Calculated properties

With r2SCAN+rVV10, we obtain for AgCuHgGeSe4 (I-4) an enthalpy of formation of -0.3 eV per atom.

With r2SCAN, we obtain for RhSbP (#14) an enthalpy of formation of -0.6 eV per atom.

With r2SCAN, we obtain for La2Cu2O2TeSe (P4mm) an enthalpy of formation of -2.1 eV per atom.

Calculations on ZnMnTi2O6 (R3) with r2SCAN+U yield an enthalpy of formation of -2.7 eV per atom.

With r2SCAN, we obtain for NaInSi2O6 (#15) an enthalpy of formation of -2.6 eV per atom.

With r2SCAN+rVV10, we obtain for W3Se4S2 (#187) an enthalpy of formation of -0.7 eV per atom.

Calculations on Cd2Zn2Te3Se (C2) with r2SCAN+rVV10 yield an enthalpy of formation of -0.6 eV per atom.

With r2SCAN, we obtain for Y2AlF9 (#164) an enthalpy of formation of -4.2 eV per atom.

Calculations on Cu2GaAlS4 (#121) with r2SCAN yield an enthalpy of formation of -0.8 eV per atom.

Calculations on MgHg4S5 (#156) with r2SCAN+rVV10 yield an enthalpy of formation of -0.5 eV per atom.

Calculations on UTiNb2O10 (#70) with r2SCAN yield an enthalpy of formation of -3.1 eV per atom.

With r2SCAN+U+rVV10, we obtain for titanium(III) oxybromide (#59) an enthalpy of formation of -2.4 eV per atom.

Calculations on O1-nickel(IV) oxide with r2SCAN+U+rVV10 yield an enthalpy of formation of -0.7 eV per atom.

With r2SCAN, we obtain for RuP3O9 (#15) an enthalpy of formation of -2.0 eV per atom.

With r2SCAN, we obtain for petzite (Ag3AuTe2) an enthalpy of formation of -0.1 eV per atom.

With r2SCAN, we obtain for silver lanthanum double molybdate (#82) an enthalpy of formation of -2.4 eV per atom.